Computed values

CAM-B3LYP gives zinc-blende ZnSe (F-43m) (on the r2SCAN structure) a calculated band gap of 4.9 eV. As measured, it has a band gap of 2.7 eV (bulk).
DFT-PBE predicts that tetragonal K3NaSn3Se8 (P4/nbm) has a volume of 33 Å³ per atom.
G0W0 from r2SCAN, plus r2SCAN's shift by spin-orbit coupling gives tetragonal Cs2PdSe8 (I41/acd) (on the r2SCAN+rVV10 structure) a calculated band gap of 2.2 eV.
SCAN predicts that cubic LiCu3TiS4 (P-43m) has a formation energy of -1.0 eV per atom.